DFT results

Sn_Al at the Σ5 (310)[001] STGB of CsCl-type RhAl, preferred segregation site, areal solute density 1/0.84 nm⁻² by r2SCAN => distance from the Sn solute to the nearest Rh atom 2.75 angstrom, distance from the Sn solute to the nearest Al atom 3.03 angstrom, Voronoi atomic volume of segregated Sn 16.5 Å³